Calculated properties

crystal, space group, system, expt., theory, result
iridium boride IrB, F-43m, -, -, r2SCAN+rVV10, elastic shear modulus 40 GPa; tensile modulus 114 GPa
indium aluminum oxide In2AlO2, P-3m1, -, -, r2SCAN meta-GGA, mean imaginary relative permittivity ε″ due to interband transitions in the 800–2500 nm range 10.1; average C_abs/V of a small sphere in water (λ = 700–1350 nm) 5.8 μm² per μm³; average C_abs/V of a small sphere in water (λ = 400–700 nm) 8.3 μm² per μm³
Mg2FeIrO6, R3, -, -, r2SCAN meta-GGA, compression modulus 174 GPa
CuAg2AsS4, I-42m, -, -, HSE06 hybrid DFT, atomic volume 21.4 A^3/atom
strontium cadmium tin oxide SrCdSn2O6, P-1, (001) slab, -, r2SCAN meta-GGA, specific surface energy 0.64 J/m²
schafarzikite-type MgSb2O4, -, "temperature: 300, mass of: Mg, mass: 65.4", -, "Boltzmann equation in r2SCAN, with Mg's mass set to 65.4", "share of κ_lat due to interband phonon tunnelling at 300 K (r2SCAN, Boltzmann equation, mass substitution on one element) 8.16 %; Γ_4ph/Γ_total of heat-carrying phonons at 300 K (r2SCAN, BTE, mass of one element changed) 18.6 %; mean free path Λ_50 at which the normalized cumulative κ_lat reaches 0.5 (r²SCAN BTE, one element's mass modified, T = 300 K) 30.7 nm; κ_ph,a (300 K, r2SCAN BTE, modified mass for one atomic species) 3.40 W/m-K; b-direction κ_ph at 300 K from the Peierls–Boltzmann equation at the r²SCAN level, with one element assigned a different atomic mass 3.40 W/m-K; c-axis lattice thermal conductivity at 300 K from the Boltzmann transport equation in r2SCAN with the atomic mass of one element altered 5.43 W/m-K"
YScTe2Se2, C2/c, "temperature: 600, bands: hse06, carriers: electrons, doping: 19", -, r2SCAN's bands fitted to HSE06's (with spin-orbit coupling), "electronic band gap used (HSE06 hybrid functional, spin-orbit effects included) 1.11 eV"
potassium silver aluminum arsenide K2AgAlAs2, Ibam, temperature: 300, -, "Boltzmann equation in PET-MAD, on a structure that the potential relaxed and DFT didn't", "off-diagonal share of the lattice thermal conductivity at 300 K in an MLIP-based BTE calculation 15.00 %; fraction of the scattering of heat-carrying phonons arising from four-phonon (4ph) processes at 300 K in a Boltzmann transport calculation with a machine learning interatomic potential (MLIP) 10.0 %; MFP below which phonons contribute 50% of κ_lat at 300 K (ML potential, BTE) 14.9 nm; MLIP lattice thermal conductivity in the a direction at 300 K from the phonon BTE 0.83 W/m-K; b-axis lattice thermal conductivity at 300 K (machine-learned interatomic potential, phonon BTE) 0.69 W/m-K; κ_L along c at 300 K (MLIP-BTE) 1.56 W/m-K"
AgZn3, Pnma, -, -, r2SCAN meta-GGA, calculated density 8.49 g/cm³; energy above the convex hull of competing phases 26 meV atom⁻¹; cohesive energy of the solid 1.83 eV atom⁻¹; DOS at E_F 0.23 per eV per atom
(110) MoHfKCsN4 surface, P2_13, -, -, r2SCAN meta-GGA, specific surface energy 1.18 J/m²
hafnium indium tin carbide Hf4InSnC2, P-6m2, -, -, r2SCAN meta-GGA, "ρ_el-ph (T = 300 K, lowest-resistivity direction) 14.91 μΩ·cm; resistivity anisotropy ρ_max/ρ_min 2.72; ρ_ph(77 K) from Ziman's formula with r2SCAN 2.99 μΩ·cm; temperature coefficient of the phonon-limited resistivity at 300 K in r2SCAN 0.383 % per K; Drude relaxation time at 300 K (r2SCAN) 14.6 fs; r2SCAN plasma frequency 4.21 eV"
AuNaGe2Cl6, Pa-3, -, -, r2SCAN meta-GGA, compression modulus 8 GPa
calcium zirconium tin nitride Ca9Zr5Sn4N18, C2/m, (110) slab, -, r2SCAN+rVV10, specific surface energy 1.17 J/m²
HfCo3, R-3m, -, "HfCo3 (C15, Fd-3m): saturation moment per atom = 0.09 μB", r2SCAN meta-GGA, net magnetic moment μ 0.91 μB/atom
(011) TlCs2As3P4 surface, Pnma, -, -, r2SCAN+rVV10, VBM depth below vacuum 3.57 eV
barium sulfide BaS8, C2, -, -, r2SCAN meta-GGA, theoretical band-gap energy 1.67 eV